Simulation summary

1. YCuI4 in C2/m: DD-r2SCANH with spin-orbit coupling calculated band gap 3.08 eV